Simulation summary

crystal  space group  functional  formation energy from the elements [eV/atom]
Cu3Ni3Ta2  P-6m2  MACE-MPA-0 (machine-learned potential)  -0.08